First-principles data

At the rev-vdW-DF2 level, the band of the bend of SiH bonded to two Ge and Si (mixed with the twist of SiH2 bonded to C and Si; 3 modes per cell) at the reacting site after the step SiH3CH3(g) → SiH2CH3* + H* (at the two atoms of one dimer (bare Si and bare Si)) on clean Si0.5Ge0.5(001)-2×1 (2.5 nm² cell) (remark: the product may have lower forms) shows an intensity-weighted mean harmonic frequency of 583 cm^-1.